DFT results

clean Ru(0001), reaction AlMe2(OiPr) → AlMe(OiPr)* + Me* (AlMe2(OiPr) = isopropoxodimethylaluminium) at a full inhibitor layer of acetylacetone (enol) (bound by Hacac → C5H7O2* + ½ H2; 2.5 per nm²), less one molecule per cell,, 1.57 nm² of surface per supercell / rev-vdW-DF2//r²SCAN+rVV10 (remark: not checked against measurements) / TS energy relative to separated reactants: -1.22 eV / activation barrier relative to the adsorbed state: 0.17 eV
MgO (magnesium oxide) (Fm3̄m), oxygen-site carbon (C_O), net charge +3, electron spin 1/2, roughly Cs local symmetry / HSE06 (remark: this charge is never the stable one) / total carbon spin population: 0.62 electrons / total magnesium spin population: 0.10 electrons / total oxygen spin population: 0.28 electrons
clean W(110), Cl atom (bonded to 3 W of the surface; one of 3 alike) of reacted Si(nPr)Cl3 (split into C3H7Si (on W) and 3 × Cl (on W)), surface coverage 0.88 nm⁻² / PBEsol ΔSCF on r²SCAN+rVV10 geometries (remark: not checked against measurements; other products may be lower) / core-level Cl 2p3/2 binding-energy shift (relative to Cl bonded to Si in gaseous Si(nPr)Cl3, after adding the adsorbate-free surface's work function): -1.51 eV
zincblende Ge₀.₅Si₀.₅, aluminum interstitial (Alᵢ), ordered model, q = +1, n_def = 1×10²⁰ cm⁻³, without phonon-carrier scattering / HSE06 (partly with r²SCAN force constants) + T-matrix and Boltzmann transport (remark: the same calculation in r2SCAN missed its lab check on dopants that give free carriers; from a small supercell, whose images affect the defect strongly; the real, disordered material conducts heat much less well) / κL reduction at 300 K: 45 % / additional thermal resistivity at 300 K: 6.1 m K/kW